Calculated properties

r2SCAN+rVV10 predicts that zinc blende AlN with Be on 16.7% of the cation sites and Sn on 16.7% of the cation sites (stress-free, one quasi-random Al32Be8Sn8N48 cell) (remark: not checked against measurements) has a total energy difference with respect to the wurtzite phase of 8.8 meV per formula unit.